First-principles data

r²SCAN run on ordered LuTe0.5S0.5 in R3m, no. 160 finished: N(E) within ~0.2 eV of EF = 0.149 states/eV per atom, mean Fermi speed = 3.725 10⁵ m/s